Simulation summary

[HSE06] La3NiAlS7 [P6_3, no. 173]: ε_∞ = 6.13, optical index n = 2.48, birefringence = 0.018, sub-bandgap reflectance = 0.180, α_e = 41.1 Å³ per formula unit
[HSE06] AlVO3 [Pnma, no. 62]: ε_∞ = 4.60, optical index n = 2.14, birefringence = 0.136, sub-bandgap reflectance = 0.132, α_e = 5.78 Å³ per formula unit
[HSE06] MgSb2S4 [C2/m, no. 12]: ε_∞ = 6.31, optical index n = 2.51, birefringence = 0.641, sub-bandgap reflectance = 0.185, α_e = 27.6 Å³ per formula unit
[HSE06] Mg2CdSeS2 [Cmc2_1, no. 36]: ε_∞ = 4.37, optical index n = 2.09, birefringence = 0.026, sub-bandgap reflectance = 0.125, α_e = 18.5 Å³ per formula unit
[r²SCAN] Mg2(PO4)Cl [Pna21]: ε_∞ = 2.64, ionic dielectric constant ε_ion = 4.23, optical index n = 1.62, birefringence = 0.014, sub-bandgap reflectance = 0.057, α_e = 8.79 Å³ per formula unit
[r²SCAN+U and HSE06] Cs2NaMnF6 [I4/mmm]: ε_∞ = 2.30, ionic dielectric constant ε_ion = 4.35, optical index n = 1.52, birefringence = 0.034, sub-bandgap reflectance = 0.042, α_e = 12.0 Å³ per formula unit
[r²SCAN and r²SCAN+rVV10] AgAuAl2Te4 [I-4, no. 82]: ε_∞ = 8.86, ionic dielectric constant ε_ion = 2.61, optical index n = 2.98, birefringence = 0.049, sub-bandgap reflectance = 0.247, α_e = 41.3 Å³ per formula unit
[r²SCAN and r²SCAN+rVV10] Zn4TeSe3 [P-43m]: ε_∞ = 6.81, ionic dielectric constant ε_ion = 2.92, optical index n = 2.61, birefringence = 0.000, sub-bandgap reflectance = 0.199, α_e = 30.0 Å³ per formula unit
[HSE06] InSb2Se [C2/m, no. 12]: ε_∞ = 13.2, optical index n = 3.64, birefringence = 0.882, sub-bandgap reflectance = 0.323, α_e = 23.9 Å³ per formula unit
[r²SCAN] BaAgScSe2S [Cmcm, no. 63]: ε_∞ = 7.22, optical index n = 2.69, birefringence = 0.222, sub-bandgap reflectance = 0.209, α_e = 23.7 Å³ per formula unit, highest polar longitudinal optical phonon frequency = 304 cm⁻¹
[r²SCAN and r²SCAN+rVV10] HgP2 [R3m, no. 160]: ε_∞ = 16.8, ionic dielectric constant ε_ion = 0.93, optical index n = 4.10, birefringence = 1.108, sub-bandgap reflectance = 0.369, α_e = 13.7 Å³ per formula unit
[HSE06] K4Ru(NO2)6 [R-3]: ε_∞ = 2.48, optical index n = 1.58, birefringence = 0.032, sub-bandgap reflectance = 0.050, α_e = 27.9 Å³ per formula unit
[r²SCAN and HSE06] Li3SrMnN3 [R-3, no. 148]: ε_∞ = 5.38, ionic dielectric constant ε_ion = 7.62, optical index n = 2.32, birefringence = 0.185, sub-bandgap reflectance = 0.158, α_e = 13.2 Å³ per formula unit
[r²SCAN+U and HSE06] SrFe3(CO3)4 [R3, no. 146]: ε_∞ = 2.98, ionic dielectric constant ε_ion = 7.17, optical index n = 1.73, birefringence = 0.199, sub-bandgap reflectance = 0.071, α_e = 20.7 Å³ per formula unit
[r²SCAN] La2(CN2)NCl [Cmmm]: ε_∞ = 4.73, ionic dielectric constant ε_ion = 11.6, optical index n = 2.17, birefringence = 0.096, sub-bandgap reflectance = 0.137, α_e = 16.9 Å³ per formula unit
[r²SCAN and r²SCAN+rVV10] tetragonal K2SnCl6 (remark: has imaginary modes): ε_∞ = 2.83, optical index n = 1.68, birefringence = 0.007, sub-bandgap reflectance = 0.065, α_e = 21.9 Å³ per formula unit, highest polar longitudinal optical phonon frequency = 338 cm⁻¹; vs experiment: K2SnCl6 (Fm-3m): refractive index 1.6717 (single crystal, at 486.1 nm)